Computed values

## rhombohedral Sb₂Te₃, Coᵢ
r2SCAN+rVV10 results
remark: a lower state may be missing; this charge state isn't settled
μ_Co in the PAW sphere at defect charge state q = +1: 1.77 μ_B